DFT results

Compound; System; Functional; Energy of the S = 1/2 state relative to the S = 3/2 state [kJ/mol]; Energy of the S = 5/2 state relative to the S = 3/2 state [kJ/mol]
gaseous Al2Co(acac)4(OiPr)4; from the crystal with space group C2/c, 2 formula units per primitive cell; r2SCAN on an unrelaxed geometry taken from a crystal; 83; 288